Simulation summary

Crystal, Space group, Case, Theory, Remark, Surface energy [J m⁻²]
ZnPbF6, R-3, "(10-10) surface, 7.6 Å film", sX-LDA, doubtful: it includes the strain energy of another functional's geometry, 0.81
Ni2Au3CuSn6, P-31m, "(11-20) surface, 3.6 Å film", HSE12, doubtful: it includes the strain energy of another functional's geometry, 0.76